{"compound": "Ca3MgO", "space_group": "Pm-3m", "system": "(100) surface", "method": "r2SCAN", "remark": "on the Ca2O side of (100), with the saddle 0.06 eV below the gas", "r2SCAN NH3(g) dissociative chemisorption barrier [eV]": 0.00}
{"compound": "Ce3GeTe2", "space_group": "C2/m", "system": "(10-1)-oriented surface", "method": "r2SCAN", "remark": "on (10−1), N next to Ce, H to Ce and Ge", "r2SCAN NH3(g) dissociative chemisorption barrier [eV]": 0.00, "dissociation barrier of adsorbed NH3 (r2SCAN) [eV]": 0.98, "DFT-r2SCAN transition-state energy for bond cleavage in NH3 [eV]": 0.002, "r2SCAN energy of NH3 fragments coadsorbed on neighboring sites [eV]": -0.65}
{"compound": "InTi4N3", "space_group": "P63/mmc", "system": "(0001) surface", "method": "r2SCAN", "remark": "on (0001), N next to In and Ti, H to Ti", "r2SCAN NH3(g) dissociative chemisorption barrier [eV]": 0.49, "dissociation barrier of adsorbed NH3 (r2SCAN) [eV]": 0.99, "DFT-r2SCAN transition-state energy for bond cleavage in NH3 [eV]": 0.486, "r2SCAN energy of NH3 fragments coadsorbed on neighboring sites [eV]": -1.17}
{"compound": "cubic perovskite strontium manganite", "system": "(211)-oriented surface", "method": "r2SCAN", "remark": "on (211), with the saddle 0.25 eV below the gas", "r2SCAN NH3(g) dissociative chemisorption barrier [eV]": 0.00}
{"compound": "TlDy6S4", "space_group": "C2/m", "system": "(131) surface", "method": "r2SCAN", "remark": "on (131), with the saddle 0.15 eV below the gas", "r2SCAN NH3(g) dissociative chemisorption barrier [eV]": 0.00}
{"compound": "B2 TiCo", "system": "(110)-oriented surface", "method": "r2SCAN", "remark": "on (110), with the saddle 0.29 eV below the gas", "r2SCAN NH3(g) dissociative chemisorption barrier [eV]": 0.00}
{"compound": "Ba9In4", "space_group": "I4/m", "system": "(001)-oriented surface", "method": "r2SCAN", "remark": "on (001), N next to Ba, H to Ba and In", "r2SCAN NH3(g) dissociative chemisorption barrier [eV]": 0.12, "dissociation barrier of adsorbed NH3 (r2SCAN) [eV]": 0.69, "DFT-r2SCAN transition-state energy for bond cleavage in NH3 [eV]": 0.116, "r2SCAN energy of NH3 fragments coadsorbed on neighboring sites [eV]": -1.72}
{"compound": "HfCrSi", "space_group": "Pnma", "system": "(210) surface", "method": "r2SCAN", "remark": "on (210), with the saddle 0.23 eV below the gas", "r2SCAN NH3(g) dissociative chemisorption barrier [eV]": 0.00}